Simulation summary

With transition-state theory on ωB97M-V//r²SCAN+rVV10, we obtain for the reaction O-[C4H12NSi]* + Mo(NtBu)2(NMe2)2 → O-Mo(NtBu)2(NMe2)* + [C4H12NSi]NMe2 (Mo(NtBu)2(NMe2)2 = bis(tert-butylimido)bis(dimethylamido)molybdenum) at a full inhibitor layer of bis(dimethylamino)dimethylsilane (bound by SiMe2(NMe2)2 + H* → SiC4H12N* + C2H7N; 1.8 per nm²), less one molecule per cell, on amorphous Al2O3 with 7.2 OH/nm² (1.11 nm² cell, gas at 10 Pa) (remark: not checked against measurements; an unconfirmed saddle; crowded by its periodic images; one patch of a glass that a learned potential made; other bonds change too; the slab has a lower form; with estimated vibrations) a log10(k/s⁻¹) from the adsorbed state at 250 °C of -5.8.

With HSE06 ΔSCF on r²SCAN+rVV10 geometries, we obtain for a surface Ti atom (bonded to 6 O; 1.4 Å below the surface's top heavy atom; one of 6 alike) of pristine (101) facet of anatase TiO2 (remark: its calibration, in a metal, may not carry over; less sure for a transition metal in a compound) a Ti 2p3/2 CEBE (vs. vacuum, calibrated to one measured line) of 463.70 eV.